First-principles data

| formula | symmetry | functional | result | expt. |
|---|---|---|---|---|
| palladium silver arsenide Pd5AgAs | P4/mmm, tetragonal | r2SCAN | 4p orbital population per As atom (occupied states) 3.3; normalized first moment of the occupied As 4p projected density of states about EF -5.30 eV | - |
| zirconium copper gallium germanide ZrCuGaGe | P4/nmm, tetragonal | r2SCAN | 4p orbital population per Ga atom (occupied states) 2.0; normalized first moment of the occupied Ga 4p projected density of states about EF -2.94 eV; 4s orbital population per Ge atom (occupied states) 1.4; normalized first moment of the occupied Ge 4s projected density of states about EF -8.91 eV; 4p orbital population per Ge atom (occupied states) 3.1; normalized first moment of the occupied Ge 4p projected density of states about EF -3.19 eV | - |
| CsUOSe2 | P21/m | r2SCAN+rVV10 | average volume per atom 31 Å³/atom | - |
| Li2Mo(PO4)2 | Cc, monoclinic | r2SCAN+U | heat of formation -2.4 eV/atom | - |
| CaGeO3 | C2/c, monoclinic | r2SCAN | energy above the convex hull 39 meV atom⁻¹; energy of cohesion 5.39 eV/atom; crystal density 3.77 g/cm³ | CaGeO3 (perovskite, Pnma): density 5.17 g/cm³ |
| Sr2InAl | Amm2 | r2SCAN | width of the photon-energy range with hyperbolic dispersion 0.70 eV; mean ε2 over 800–2500 nm (interband only, no Drude term) 19 | - |
| RbOH | Cmc21, orthorhombic | r2SCAN | shear elastic modulus 13.0 GPa; E-modulus 33.4 GPa; lateral contraction ratio ν 0.29; crystal density 3.61 g/cm³; K 25.9 GPa; universal elastic anisotropy (AU) 1.1 | RbOH (P21/m): density 3.203 g/cm³ (284 K) |
| lutetium tantalum oxide Lu3TaO7 | C2221, orthorhombic | r2SCAN | mean net atomic charge of Lu from Bader analysis 2.23 e; mean net atomic charge of Ta from Bader analysis 3.04 e; mean net atomic charge of O from Bader analysis -1.39 e | - |
| C19H9F6O3P | R-3c, rhombohedral | r2SCAN + spin-orbit coupling | SOC-induced valence-band spin splitting 0.00 meV; valence-band spin-splitting coefficient α 0.00 eV Å; conduction band spin-splitting energy 0.00 meV; coefficient α of the linear-in-k spin splitting in the conduction band 0.00 eV Å | - |
| MgTiNi2Sn2 | R3m | r2SCAN | DOS at the Fermi level 0.68 per eV per atom | - |
| RbKHF | R3m, rhombohedral | r2SCAN | average volume per atom 22 Å³/atom | - |
| Y-Ni-Ga compound Y2Ni2Ga | Cmmm, orthorhombic | r2SCAN | reflectance at 450 nm 51 %; reflectance at 550 nm 54 %; reflectance at 633 nm 58 %; reflectance at 650 nm 58 % | - |